First-principles data

Calculations on Sc on Ga's site next to interstitial N in wurtzite GaN (P63mc) (charge 0, spin 1/2, about C1 symmetry, nucleus: Ga with 4 N at 1.93 to 1.96 Å, 4.48 Å from the atom with the most spin) with DD-PBE0 on HSE06 geometries (remark: the isotropic part lacks core polarization) yield a gallium-69 contact hyperfine constant of 9.91 MHz and an axial hyperfine coupling constant b of ⁶⁹Ga (with A∥ = a + 2b) of 1.60 MHz.

With DD-PBE0 on HSE06 geometries, we obtain for a lithium dopant on a gallium site next to a silicon dopant on a gallium site in monoclinic gallium oxide (charge +1, spin 1, on the Ga site with 4 O at a mean 1.84 Å and the Ga site with 4 O at a mean 1.84 Å, about C1 symmetry, nucleus: Ga with 4 O at 1.82 to 1.90 Å, 3.52 Å from the atom with the most spin) (remark: the isotropic part lacks core polarization) a gallium-69 contact hyperfine constant of -39.9 MHz and an axial hyperfine coupling constant b of ⁶⁹Ga (with A∥ = a + 2b) of 0.70 MHz.

With HSE06 hybrid DFT, we obtain for a chromium dopant on a gallium site in gallium arsenide (GaAs) (charge 0, spin 3/2, about C3v symmetry, nucleus: Ga with 4 As at 2.44 to 2.46 Å, 3.97 Å from the atom with the most spin, mean of 3 alike) (remark: the isotropic part lacks core polarization) a gallium-69 contact hyperfine constant of 15.5 MHz and an axial hyperfine coupling constant b of ⁶⁹Ga (with A∥ = a + 2b) of -0.39 MHz.

Calculations on a gold dopant on a gallium site in IGZO (InGaZnO4) (P2/m, #10) (Ga and Zn ordered in rows, charge -1, spin 1/2, about Cs symmetry, nucleus: Ga with 5 O at 1.91 to 1.97 Å, 3.12 Å from the atom with the most spin) with HSE06 hybrid DFT (remark: the isotropic part lacks core polarization) yield a gallium-69 contact hyperfine constant of -24.0 MHz and an axial hyperfine coupling constant b of ⁶⁹Ga (with A∥ = a + 2b) of 0.57 MHz.